We ran r2SCAN+rVV10 on Li5PrZnSb3 (space group R3m, #160) (remark: 4f levels left out) and found that its calculated band gap is 0.00 eV.
When KNiPO4·H2O (space group Pmn2_1, #31) is calculated with r2SCAN+U, the volume is 10.8 Å³/atom.
When LiMnSb (space group P4/nmm, #129) is calculated with r2SCAN meta-GGA, the volume is 22.6 Å³/atom.
When Mn3Ru3BAs2 (space group P-62m, #189) is calculated with r2SCAN meta-GGA, the maximum on-site magnetic moment is 3.72 μB, the volume magnetization μ_0M is 1.23 T, the absolute DOS spin polarization at E_F is 58 % and the energy gain of the FM state over the most stable alternative spin configuration is 101 meV per magnetic atom.